Calculated properties

rev-vdW-DF2//r2SCAN+rVV10 gives the ligand transfer Cl* + Zn(CH3)2 → CH3* + ZnCl(CH3), which hands CH3 to a top Cu atom (originally bonded to 3 Cl) on CuCl (110) (1.60 nm² slab cell) (remark: not checked against measurements; the product has a lower form; the whole slab distorted, so it may not be the real surface) a ΔE (separated reactants → separated products) of 0.70 eV and a desorption energy of the volatile product of 1.02 eV.
RPBE//rev-vdW-DF2 predicts that CH2C adsorbed on Al/Cu-terminated θ-CuAl2(101) (remark: the same calculation in rev-vdW-DF2 missed its lab check; the surface itself rearranges) has a formation energy with CH4(g) and H2(g) as reference states of 3.38 eV.
PBEsol on HSE06 geometries predicts that a defect pair of gallium at the aluminum position and carbon at the nitrogen position in 2H-AlN (charge 0, spin 1/2, about C1 symmetry, nucleus: Ga with 1 C at 1.93 Å and 3 N at 1.95 to 1.96 Å, part of the defect, 1.93 Å from the atom with the most spin) has a ⁶⁹Ga quadrupole coupling constant of -26.9 MHz and a site spin magnetisation (Voronoi-cell integration) of 0.001 electrons.
r2SCAN+rVV10//rev-vdW-DF2 predicts that atomic O adsorbed on Rh(211) precovered with 1.7 acac per nm² (1.78 nm² cell, acac: acetylacetonate) (remark: the same calculation in rev-vdW-DF2 missed its lab check on clean surfaces; the slab's lower magnetic state isn't used; the clean surface's cell may differ in width) has a change in adsorption energy relative to the clean surface (positive = weaker binding) of -0.01 eV.
r²SCAN predicts that Sb on Ti's site in Ti2AlC [P63/mmc] (remark: not checked against measurements) has a heat of solution of antimony (references: bulk Sb and bulk Ti) of 4.36 eV.
r²SCAN gives an O atom (bonded to 2 Ga and 1 Zn; to 2 Ga and 2 Zn without the defect; 2.90 Å from the defect) at an O vacancy (charge 0; the missing O was bonded to 2 Ga and 1 Zn; nearest metals Ga at 1.4 Å, Ga at 1.6 Å, Zn at 2.4 Å, Ga at 3.1 Å and Ga at 3.3 Å) in amorphous gallium zinc oxide with an atomic Ga:Zn ratio of 2:1 (remark: not checked against measurements; a learned potential made the glass; with the core hole its sign may differ) an initial-state chemical shift of the O 1s binding energy from its mean in the defect-free film of -0.19 eV and an initial-state O 1s core-level shift (CLS) from the same atom's binding energy in the pristine structure of -0.11 eV.
r2SCAN on r2SCAN+rVV10 geometries gives a C atom (in C4H13HfN2O; bonded to 3 H and N; one of 4 alike) of the adsorbed product of the step O-Hf(NMe2)3* + H2O → O-Hf(NMe2)2(OH)* + HNMe2 (earlier: Hf(NMe2)4 binds at O-H and loses NMe2 as HNMe2) on monoclinic ZrO2(001) hydroxylated to 7.5 bridged OH groups/nm² (adsorption density 0.93 nm⁻²) (remark: the product may have lower forms) a ground-state q_Bader(C) of 0.34 e, a Q_Bader of C (final state, incl. core-hole charge) of -0.75 e, an adsorbate's uptake of Bader electrons in response to core ionisation (overstates the charge transfer) of 0.14 and a max–min spread in initial-state C 1s chemical shifts among like atoms of 0.29 eV.
PBEsol on r2SCAN+rVV10 geometries gives an unsupported (001) nanosheet comprising 6 cationic layers of m-ZrO2 (P21/c) (2×1 in-plane supercell, bare slab, 2 In replacing Zr plus 1 O vacancy in a 54 Å² cell, dopants in the topmost cation layer) (remark: the same calculation in r2SCAN+rVV10 missed its lab check; the doped film is only metastable with the dopants in the middle) an In segregation energy relative to the film centre, negative when favourable of -0.752 eV per In.
HSE06 on r2SCAN+rVV10 geometries predicts that a SnGeSSe monolayer of the SnS structure type whose top side carries Ge and S and whose bottom side carries Sn and Se (coherent reversal path at constant lattice) (remark: not checked against measurements; not at this method's own saddle) has a barrier to polarisation reversal of 507.41 meV per 4-atom cell.
GGA-PBEsol predicts that migration of the tin interstitial in zinc blende AlAs [F-43m] (path: the lowest for long-range travel, charge +2) (remark: a rival form or path lies close; not checked against measurements) has a ΔP_min, lowest principal value of the transition-state elastic dipole tensor less the orientational average of the ground-state one (P > 0 for expansion) of -8.2 eV, an intermediate principal value of the saddle-point elastic dipole tensor relative to the orientation-averaged ground state (positive = expansive) of -0.2 eV and a largest eigenvalue of ΔPij = Pij(saddle) − ⟨Pij(ground state)⟩ averaged over orientations (positive for lattice expansion) of 6.8 eV.
r2SCAN+rVV10 predicts that a C atom (in C8H24N4Ta; bonded to 3 H and N; one of 8 alike) of the adsorbed product of the step O-H* + Ta(NMe2)5 → O-Ta(NMe2)4* + HNMe2 on hydroxyl-terminated bixbyite In2O3(111) with 3.4 bridging OH groups per square nanometer (adsorption density 0.56 nm⁻²) (remark: the product may have lower forms) has a shortest C-H bond distance of 1.09 Å, a largest bonded C–H distance of 1.10 Å, an internuclear distance of the carbon-nitrogen bond of 1.45 Å and a height above the topmost non-hydrogen atom of the adsorbate-free surface of 3.5 Å.
RPBE//r2SCAN+rVV10 predicts that the ligand transfer F* + AlCl(CH3)2 → CH3* + AlFCl(CH3), which hands CH3 to a top Zn atom (originally bonded to 5 F; already with 1 CH3 in place of as many F) on ZnF2(110) (1.65 nm² cell) (remark: r2SCAN+rVV10 missed its lab check on barriers; a higher saddle may lie on the way; a lower path may exist; other bonds change too; the barrier may be largely the molecule's release from another site; the ligand ends on another atom) has an overall activation barrier including product desorption (maximum energy increase from any state to a subsequent one) of 1.82 eV.
r²SCAN gives an In atom (bonded to 5 O; 3.88 Å from the defect) at interstitial H (charge -1; as a hydroxyl; nearest metals Ga at 2.4 Å, In at 2.5 Å, In at 2.6 Å, Ga at 2.9 Å and In at 3.1 Å) in a-In–Ga–Zn–O with cation ratio In:Ga:Zn = 3:1:1 (remark: not checked against measurements; a learned potential made the glass; it may ionize in a larger cell; metals trap two of the electrons, and in HSE06 such forms are almost never as stable as charge +1; includes a lasting rearrangement of the glass; without the cell's charged background, about 0.2 eV higher per unit of positive charge; with the core hole its sign may differ) an initial-state chemical shift of the In 1s binding energy from its mean in the defect-free film of -0.09 eV and an initial-state In 1s core-level shift (CLS) from the same atom's binding energy in the pristine structure of 0.04 eV.
rev-vdW-DF2 gives the band of the symmetric C-H stretch of CH3 bonded to C (one mode per cell) at the reacting site after the step EtSH → SEt* + H* (EtSH dissociates at a bond to H) on adsorbate-free Co(0001) (0.8 nm² per periodic cell) (remark: not checked against measurements; the product may have lower forms) an IIR per cell (E ⊥ surface) of 3.9 km/mol.
RPBE on r2SCAN geometries predicts that germanium in an interstitial position in TaN [P-6m2] (remark: not checked against measurements; it pushes an atom of N off its site) has a solution energy of Ge relative to bulk Ge of 9.53 eV.
DD-PBE0 on HSE06 geometries gives a defect pair of germanium at the aluminum position and carbon at the oxygen position in alpha-Al2O3 [R-3c] (0 charge state, S = 1/2, symmetry close to C1) a net spin magnetization summed over all Al sites of 0.08 electrons, a net spin magnetization summed over all C sites of 0.75 electrons, a net spin magnetization summed over all Ge sites of 0.01 electrons and a net spin magnetization summed over all O sites of 0.16 electrons.
ωB97X-D3(BJ) gives the transition state for gas-phase ligand exchange between ZrF4 and SiH2Cl2 to give ZrHF3 and SiHCl2F (step 2 of the 2-step singlet mechanism) an imaginary-mode wavenumber (magnitude) of 55 cm⁻¹ and a net Hirshfeld charge on the first reactant moiety of -0.11 e.
B3LYP-D4/C-PCM with 12 explicit outer waters predicts that [Ga(C10H8N2)(H2O)4]3+ (solvent: water) (octahedral, singlet, ligand bound by 2 ring N; ligand, in any protonation state: 2,2′-bipyridine) has an average Ga–N(ring) bond length of 2.067 Å, a Ga–water bond distance (avg.) of 1.994 Å, a number of hydrogen bonds accepted from the solute by outer-shell water molecules of 8 and a number of solute–outer water hydrogen bonds with the solute as acceptor of 0.00.
r2SCAN+rVV10 gives a freestanding (010)-oriented nonpolar Pbcn HfO2 thin film with a thickness of 6 cation layers (indexed in a 4.9 × 5.7 × 5.2 Å basis, double-sided H2O adsorption, 2 per side per 25 Å² cell) (remark: not checked against measurements; it may have no barrier to the lower form; sensitive to the arrangement of H; only metastable; the k-mesh can miss a band edge) a χ (from bulk CBM, face with higher E_vac) of 1.38 eV and an electron affinity E_vac − EC (bulk EC, lower of the two faces' vacuum levels) of 1.35 eV.
ωB97M-V//ωB97X-D3(BJ) gives the gas-phase reaction Mn(SiH3)(CO)4⁻ → Mn(CO)4⁻ + SiH3 (remark: not checked against measurements; far from the other functionals) an energy of dissociation at 0 K of 3.05 eV.
HSE predicts that the F-decorated V_N near the interface between Si3N4 and the polar Al0.25Ga0.75N surfaces (cation-polar (0001) Al0.25Ga0.75N/Si3N4 interface #1, site 1.4 Å into Al0.25Ga0.75N) (remark: one site in one model; shallow levels aren't counted) has a most stable defect charge state with the Fermi energy at the valence-band maximum of Al0.25Ga0.75N of 2 e and a q(EF = E_CBM), Al0.25Ga0.75N of 0.00 e.
DD-r2SCAN + one-dimensional multiphonon theory with HSE06 coupling gives N on O's site in HfSiO4 [I41/amd] (net spin 1 μB at charge 0 and 0 μB at charge -1) (remark: from an extrapolated curve; other routes probably dominate; such values missed their lab check badly, and real capture can be far faster) a σp (direct multiphonon, 300 K, q = -1) of 2.2e-21 cm².
TASK on r2SCAN geometries predicts that Zn2SnO4 (P4122), with 12.5% of Sn replaced by Ti (1.5 × 10^21 cm^-3) (periodically repeated neutral dopants, lattice constants fixed at the undoped r2SCAN values, no SOC) (remark: not checked against measurements) has an electron–dopant scattering potential (rms matrix element × cell volume) for states 0.81 Å⁻¹ apart and 1.69 eV from the band edge of 59 eV Å³.
r2SCAN+rVV10 predicts that the reaction S-S + CH3OH → S-OCH3 + H-S of one molecule with one S-S bond in a-GeS2 (minimum from a search over such bonds) (remark: this method missed its lab check on reaction energies; a learned potential made the glass) has an overall reaction energy from the free gas molecule and guest-free glass to the product (negative if downhill) of 0.47 eV.
r²SCAN gives diffusion of the pair of substitutional Sb and a vacancy on Si sites along the (101) twin boundary in MnP-type NiSi (remark: not checked against measurements) a point-defect segregation energy from bulk NiSi (negative if exothermic) of -0.37 eV.
r²SCAN predicts that a Ga atom (bonded to 4 O; 3.90 Å from the defect) at an O vacancy (charge 0; the missing O was bonded to 1 In and 3 Zn; nearest metals In at 1.8 Å, Zn at 1.9 Å, Zn at 2.1 Å, Zn at 2.7 Å and Zn at 3.7 Å) in amorphous In-Ga-Zn oxide (In:Ga:Zn = 5:1:6) (remark: such values missed their lab check; a learned potential made the glass; the sign means little, as η is near 1) has a ⁷¹Ga quadrupolar coupling constant C_Q of -17.6 MHz and a η (EFG) of 0.94.
HSE06 ΔSCF predicts that a Zn atom (bonded to 4 O at 1.91 to 2.00 Å; 2.4 Å from the defect's centre; 6.6 Å into the amorphous In3GaZn2O8 from the interface) at interstitial H (charge +1; 6.8 Å into the amorphous In3GaZn2O8 from the interface) in a stack of bilayer of a-Al2O3 on top of a-In3GaZn2O8 (remark: atoms' shifts narrowly missed their lab check; one small model of the interface) has a Zn 2p binding energy shift relative to the average inside the defect-free amorphous In3GaZn2O8 of 0.55 eV.
GGA-PBEsol gives a Sn monomer on Pd(111) (remark: the same calculation in r2SCAN+rVV10 missed its lab check on metal adatoms) an E_ads (vs. isolated atom, negative = bound) of -5.320 eV.
RPBE gives interfacial S at coincident Ru(0001)/3C-SiC(111) (Si-terminated) (1 solute per 0.76 nm², 4:3 surface unit cell match, twist angle 30°, SiC strain 1.4% and 1.4%) (remark: the same calculation in r2SCAN missed its lab check; an idealized interface, with no sites tried inside the SiC) a Rice-Wang change in work of separation per solute atom, solute on the Ru fracture surface (negative if embrittling) of -3.39 eV.
ωB97X-D3(BJ) gives the transition state of the gas-phase abstraction Cu(P(CH3)3)Cp + NH2 → Cu(P(CH2)(CH3)2)Cp + NH3 (on the doublet surface) a d(C–H) of the breaking bond of 1.51 Å, an order of the breaking carbon-hydrogen bond from Mayer analysis of 0.50, an incipient N–H bond distance of 1.25 Å and a Mayer bond order (MBO) of the N–H bond being formed of 0.49.
RPBE on rescaled rev-vdW-DF2 geometries gives subsurface interstitial P under the Ir(100) surface (1.7 P atoms/nm², most stable site up to 2.15 Å deep) (remark: the same calculation in rev-vdW-DF2 missed its lab check on pure metals; the real surface reconstructs, unlike this one; a host atom moved far off its site; reference state: not fully relaxed) an energy with respect to surface-adsorbed P of 2.86 eV.
r2SCAN+rVV10 gives the reaction H2S(g) → SH* + H* (dissociative adsorption; SH goes to the Ga atom and H to the P atom) at the two atoms of one dimer (bare Ga and bare P) on clean GaP(001)-2×4 with mixed dimers (A_cell = 2.36 nm²) a TS bond length of the new S-Ga bond of 2.46 Å, a TS bond length of the new H-P bond of 1.76 Å, a saddle-point distance R(S···H) of the bond broken in the reaction of 1.64 Å and a transition-state ν_imag (lower bound) of 753 cm⁻¹.